DFT results

1. CoPt5 [P4/mmm]: r2SCAN log moment slope with log volume 0.92, hydrostatic bulk modulus 253 GPa
2. Sr2CuAu [P21/m]: r2SCAN formation energy -0.4 eV per atom